compound	system	theory	remark	shortest cell edge in the pseudocubic setting [angstrom]	pseudocubic lattice parameter b_pc, with a_pc ≤ b_pc ≤ c_pc [angstrom]	max(a_pc, b_pc, c_pc) [angstrom]
tetragonal (P42/nmc) HfO2 co-doped with 6.25 at.% Al and 6.25 at.% Nb (cation basis)	epitaxially strained to the (001) plane of the polar phase at +2% biaxial strain, in its own lowest-energy orientation, single Hf28Al2Nb2O64 SQS	r2SCAN meta-GGA	not checked against measurements; the tetragonal cell is distorted, and is tetragonal only on average	5.028	5.091	5.362
Ge-substituted ZrO2 in the antipolar orthorhombic Pbca structure (3.12% of cation sites) with uncompensated vacancies on 3.12% of the O sublattice	σ = 0, single SQS configuration, Zr31GeO62	DFT-LDA	not checked against measurements	4.977	5.041	5.210
yttrium-doped tetragonal HfO2 (space group P42/nmc) with Y on 6.25% of its cation sites and compensating vacancies on 1.56% of its O sites	σ = 0, single SQS configuration, Hf30Y2O63	r²SCAN+rVV10	-	5.065	5.072	5.153
antipolar orthorhombic (Pbca) Hf0.5Zr0.5O2 with Y on 6.25% of the cation sites and compensating vacancies on 1.56% of the O sites	clamped to the polar phase's (111) plane at +3% biaxial strain, in its own lowest orientation, one quasi-random Hf15Zr15Y2O63 cell	r²SCAN+rVV10	not checked against measurements	5.106	5.152	5.304